DFT results

the gas-phase ion-pair formation e⁻ + HfHCl3 → HfCl3⁺ + H⁻ + e⁻ | CCSD(T)//ωB97X-D3(BJ) (remark: not checked against measurements) | 0 K thermochemical limit for the reaction: 10.33 eV
SiHCl2 adsorbed on Si-terminated tetragonal MoSi2(112) precovered with 4.0 N(CH3)2 per nm², 1.24 nm² cell | rev-vdW-DF2 | q_ads (Bader): -0.32 e | ΔWF on adsorption: 0.36 eV | highest unscaled harmonic adsorbate frequency ω_max: 2203 1/cm
In3Cs2 [I4/mmm, No. 139], r2SCAN-relaxed structure | r²SCAN (remark: its Fermi surface is small, so slight doping could change this greatly; it has a gap, or nearly one, in some functional, so may be no metal) | product of bulk resistivity and electron mean free path for current along a, with constant mean free path: 593 ×10⁻¹⁶ Ω m² | c-axis ρ₀λ figure of merit in the constant-mean-free-path approximation: 4290 ×10⁻¹⁶ Ω m² | constant-mean-free-path ρλ (harmonic mean over the three principal axes): 832 ×10⁻¹⁶ Ω m²
(0001)-oriented α-Al2O3 with a hydroxylated surface, 15.3 bridge-bonded OH per nm², reaction O-AlMe(OiPr)* + O3 → O-Al(OiPr)(OOOMe)* (oxidant's insertion; following O-H* + AlMe2(OiPr) → O-AlMe(OiPr)* + CH4; the grafted Al is bonded to one O and one OH of the surface), surface cell area 1.37 nm² | rev-vdW-DF2//r2SCAN+rVV10 (remark: not checked against measurements) | energy change on going from the separated reactants to the product: -3.28 eV | best-site reaction energy, separated reactants to product (best of the sites found): -3.39 eV
non-crystalline Ga2O3, O atom (bonded to 4 Ga at 1.88 to 2.15 Å), melt-quench model no. 3, without defects | HSE06 on r2SCAN geometries (remark: such values missed their lab check; a learned potential made the glass) | nuclear quadrupole coupling constant C_Q of ¹⁷O: 3.18 MHz
gaseous WH3⁺, quintet, rearranged, cation of: tungsten trihydride | ωB97X-D3(BJ) (remark: a ground state's spin is unsure) | zero-point vibrational energy: 0.551 eV
In- and Ta-codoped o-ZrO2 (Pca2₁), In at 3.12% and Ta at 3.12% of the cation sublattice, fully relaxed, one Zr30InTaO64 SQS, uniform switching through the tetragonal P4_2/nmc structure | LDA (remark: the same calculation in r2SCAN+rVV10 missed its lab check; real films switch at far lower fields) | intrinsic coercive field from the maximum slope of the switching path, forward: 10.9 MV/cm | Ec (intrinsic, max. path slope, backward): 11.2 MV/cm
the gas-phase dissociative ionization e⁻ + CBr3I → CBr2I⁺ + Br + 2 e⁻ | B2GP-PLYP-D3(BJ)//ωB97X-D3(BJ) (remark: this method's mean absolute error is over its lab check's limit) | 0 K thermochemical limit for the reaction: 9.82 eV
ZnGaInO4 [P2/m, No. 10], Li-on-Zn substitution, Ga and Zn ordered in rows, charge +1, spin 1, about C1 symmetry, nucleus: Zn with 4 O at 1.94 to 1.98 Å, 2.54 Å from the atom with the most spin | PBEsol on HSE06 geometries (remark: the isotropic part lacks core polarization) | ⁶⁷Zn Fermi contact parameter a: -5.77 MHz | axial hyperfine parameter b(⁶⁷Zn) (where A∥ = a + 2b): 1.69 MHz
reaction P2* → 2 P* on Ni-terminated δ-Ni2Si(100) (axes b < a < c) | rev-vdW-DF2 (remark: the saddle has no imaginary mode on a rigid slab; the barrier may be too low, as DFT didn't follow the whole path) | TS bond distance of the cleaving P–P bond: 2.65 angstrom | net Bader charge of the adsorbate at the transition state: -0.58 e | ZPE correction to the forward barrier: -0.02 eV
removal of CF3 from gaseous C2F5COF to leave CF2CFO, parent molecule: pentafluoropropionyl fluoride | r2SCAN-D4//ωB97X-D3(BJ) (remark: not checked against measurements) | bond dissociation energy at 0 K: 3.16 eV
the gas-phase ion-pair formation e⁻ + WO(OMe) → WO⁻ + OCH3⁺ (rearranged) + e⁻ | PBE0-D3(BJ)//ωB97X-D3(BJ) (remark: not checked against measurements) | 0 K thermochemical limit for the reaction: 10.81 eV
clean Ru(0001), dichlorobis(cyclopentadienyl)hafnium adsorbed on a full inhibitor layer of aniline (bound by aniline → C6H6N* + ½ H2; 1.9 per nm²), 1.57 nm² surface unit cell | transition-state theory on rev-vdW-DF2//r2SCAN+rVV10 (remark: not checked against measurements; with estimated vibrations) | Arrhenius desorption activation energy of the intact molecule at 250 °C: 0.91 eV | log10 of the molecular desorption rate constant in s⁻¹ at 150 °C: 7.7 | log10 of the molecular desorption rate constant in s⁻¹ at 250 °C: 9.8 | log10 of the molecular desorption rate constant in s⁻¹ at 350 °C: 11.2
the gas-phase ion-pair formation e⁻ + TiHF → TiH⁺ + F⁻ + e⁻ | B2GP-PLYP-D3(BJ)//ωB97X-D3(BJ) (remark: not checked against measurements) | 0 K thermochemical limit for the reaction: 9.53 eV
V_O near the Al2O3/GaN(0001) interface, 0.8 Å into amorphous Al2O3 from interface 1 (Ga face, (0001), of GaN) | HSE06 (remark: one site in one model; a lower structure may be missing; this method missed its lab check) | energy of the +2/0 transition level relative to the valence-band edge of GaN: 2.05 eV
Si(CH3)(OC(CF3)(CHC(CF3)(O)))* → SiOC(CF3)(CHC(CF3)(O))* + CH3* on Cu(111) | optB88-vdW//rev-vdW-DF2 (remark: not checked against measurements) | energy of reaction with all species adsorbed separately: 1.32 eV
pseudomorphic Zr on Ta(100) | rev-vdW-DF2 (remark: the same calculation in r2SCAN+rVV10 missed its lab check on wetting) | incremental formation energy per atom of layer 1 vs. unstrained bulk metal (negative values indicate wetting): -0.76 eV | per-atom energy of added monolayer 2 with the unstrained bulk metal as zero: 0.27 eV | per-atom energy of added monolayer 3 with the unstrained bulk metal as zero: 0.01 eV | change in surface energy on adding the first monolayer, relative to the bulk metal: -1.12 J m-2 | Eb(1 ML) = (E_slab + N E_atom − EML/slab)/N: 7.12 eV | energy per film atom to move the first monolayer from on top of the substrate to just below its top layer: 1.36 eV
wurtzite Al0.75Sc0.25N with 8.33% Ga on the cation sublattice, (0001) thin film under +3% biaxial strain, one quasirandom Al32Sc12Ga4N48 supercell, monodomain state | PBEsol (remark: not checked against measurements) | second-order elastic constant C11: 280 GPa | second-order elastic constant C12: 122 GPa | second-order elastic constant C13: 122 GPa | second-order elastic constant C33: 159 GPa | second-order elastic constant C44: 113 GPa
amorphous indium gallium zinc oxide with an atomic ratio of In:Ga:Zn = 3:1:1, O atom (neighbours Zn at 1.85 Å (which has 4 O), In at 2.09 Å (5 O), In at 2.19 Å (4 O), Zn at 2.42 Å (4 O); 2.55 Å from the defect) at an O vacancy holding one H (charge +1; as H on metal; the missing O was bonded to 2 In and 1 Zn; nearest metals In at 1.9 Å, In at 2.2 Å, Zn at 3.0 Å, Ga at 3.2 Å and In at 3.7 Å) | r²SCAN (remark: not checked against measurements; a learned potential made the glass; includes a lasting rearrangement of the glass; without the cell's charged background, about 0.2 eV higher per unit of positive charge; with the core hole its sign may differ) | initial-state O 1s binding energy relative to the average for oxygen in the defect-free film: 0.42 eV | initial-state ΔBE(O 1s) vs. the same atom without the defect: 0.53 eV
reaction Ni(acac)2* → Ni(acac)* + acac* on Al/Ni-terminated NiAl(110), acac: acetylacetonate | harmonic transition-state theory on RPBE//rev-vdW-DF2 (remark: no saddle was found on the path) | base-10 logarithm of the forward reaction rate constant in s⁻¹ at 200 °C: 9.5 | base-10 logarithm of the forward reaction rate constant in s⁻¹ at 300 °C: 10.3 | base-10 logarithm of the forward reaction rate constant in s⁻¹ at 400 °C: 10.8 | log₁₀(k_−1/s⁻¹), reverse step, per site with θ = 1 for each reacting adsorbate, T = 300 °C: 2.2 | reactive sticking coefficient at 300 °C (log10): -8.2
zinc-blende InAs [F-43m, No. 216], Sb-on-As substitution, uncharged defects, concentration 1×10^20 cm^-3 | HSE06 (partly with r2SCAN force constants) + T-matrix and Boltzmann transport (remark: the same calculation in r2SCAN missed its lab check) | phonon heat conductivity at a temperature of 200 K: 34.3 W m⁻¹ K⁻¹ | phonon heat conductivity at a temperature of 400 K: 16.5 W m⁻¹ K⁻¹ | phonon heat conductivity at a temperature of 600 K: 10.4 W m⁻¹ K⁻¹
gas-phase ion-pair formation e⁻ + Si(SiMe3)F3 → SiF3⁻ + SiMe3⁺ + e⁻ | ωB97M-V//ωB97X-D3(BJ) (remark: not checked against measurements) | 0 K thermochemical limit for the reaction: 7.34 eV
gas-phase fragmentation of MgH(NH2)⁺ to H⁺ and neutral Mg(NH2) | ωB97M-V//ωB97X-D3(BJ) (remark: not checked against measurements) | dissociation energy (T = 0 K): 7.98 eV
B in an interstitial site at the Si-terminated CoSi2(111)–Ru(0001) coincidence boundary, energetically most stable site, one solute per 0.86 nm², matched 7:13 in surface cells, 5.2° rotated, Ru at 2% and 2% strain | r²SCAN (remark: an idealized interface, with no sites tried inside the Ru) | r_min(B–Ru) measured from the solute: 2.01 angstrom | Bader charge on the B solute atom: -0.12 e | B solute Voronoi volume: 8.8 Å3
amorphous indium gallium zinc oxide with an atomic ratio of In:Ga:Zn = 2:1:1, O atom (bonded to 2 In and 1 Ga; 3.44 Å from the defect) at an O vacancy holding one H (charge +1; as H on metal; the missing O was bonded to 3 In and 1 Ga; nearest metals In at 2.0 Å, Ga at 2.0 Å, In at 2.7 Å, In at 3.3 Å and Ga at 3.6 Å) | LAK on r2SCAN geometries (remark: such values missed their lab check; a learned potential made the glass) | nuclear quadrupole coupling constant C_Q of ¹⁷O: 4.34 MHz
vacuum-separated HfO2 (001) slab containing 6 cation planes and constructed from the tetragonal structure (space group P42/nmc), indexed using lattice constants 3.6 × 3.6 × 5.2 Å, double-sided O adsorption as peroxo species, +1 O per face per lateral cell of 25 Å² | r2SCAN+rVV10 (remark: not checked against measurements; it may have no barrier to the lower form; only metastable) | out-of-plane distance between metal-ion layers 1 and 2, numbered from the termination with the higher vacuum level: 2.578 angstrom | out-of-plane distance between metal-ion layers 2 and 3, numbered from the termination with the higher vacuum level: 2.592 angstrom | out-of-plane distance between metal-ion layers 3 and 4, numbered from the termination with the higher vacuum level: 2.588 angstrom | out-of-plane distance between metal-ion layers 4 and 5, numbered from the termination with the higher vacuum level: 2.593 angstrom | out-of-plane distance between metal-ion layers 5 and 6, numbered from the termination with the higher vacuum level: 2.599 angstrom
gas-phase protolysis Ir(EtCp)(chd) + N2H4 → Ir(NH2NH)(chd) + EtCpH, EtCpH: 1-ethylcyclopentadiene, chd: 1,3-cyclohexadiene | ωB97M-V//ωB97X-D3(BJ) (remark: this method missed its lab check on transition metals' reaction enthalpies) | ΔH_rxn at 298 K: 163.4 kJ mol⁻¹ | Gibbs free energy of reaction at 100 °C and 1 bar: 152.9 kJ mol⁻¹ | Gibbs free energy of reaction at 200 °C and 1 bar: 149.7 kJ mol⁻¹ | Gibbs free energy of reaction at 300 °C and 1 bar: 146.4 kJ mol⁻¹ | Gibbs free energy of reaction at 400 °C and 1 bar: 143.1 kJ mol⁻¹
manganese at the Σ5 (210)[001] symmetric tilt grain boundary in bcc molybdenum, 1 solute atom per 0.89 nm² | RPBE (remark: the same calculation in r2SCAN missed its lab check) | E_seg at the most favorable segregation site, relative to a substitutional site in bulk Mo (negative if bound): -0.66 eV
gas-phase dissociative electron attachment e⁻ + TeCl(OMe) → TeCl + OCH3⁻ | r2SCAN-D4//ωB97X-D3(BJ) (remark: not checked against measurements) | 0 K thermochemical limit for the reaction: 0.66 eV
elementary step *Al(CH3CH(CH2)CH3)(acac) → *Al(CH3CH(CH2)CH3) + *acac on the Al/Sc termination of Al3Sc(111), acac: acetylacetonate | r2SCAN+rVV10//rev-vdW-DF2 (remark: this method puts whole depositions too far uphill) | energy of reaction with all species adsorbed separately: 0.11 eV
gas-phase reaction MoCl4(PMe3)2 + NH3 → MoCl3(NH2)(PMe3)2 + HCl | ωB97M(2)//PBE0-D3(BJ) (remark: not checked against measurements; a lower saddle may have been missed; the barrier from the reactants' complex may be much higher) | Δ‡H (one step, 298 K, from separated reactants): 57.4 kJ mol⁻¹
metal-insulator-metal stack (amorphous Al2O3, TiN(001) electrodes, O excess of 5.2 atoms/nm²), O atom (bonded to 1 Al at 1.81 Å and 2 Ti at 1.88 to 1.97 Å; 3.0 Å from the defect's centre; 1.8 Å into the amorphous Al2O3 from the electrode's outer plane) at interstitial O (2.1 Å into the amorphous Al2O3 from the electrode's outer plane) in a stack | LAK ΔSCF on r2SCAN geometries (remark: atoms' shifts narrowly missed their lab check; one small model of the interface; the stack has a lower, rebuilt form; includes a wider rearrangement of the stack; atoms move off their sites) | O 1s chemical shift relative to the same atom in the absence of the defect: 0.69 eV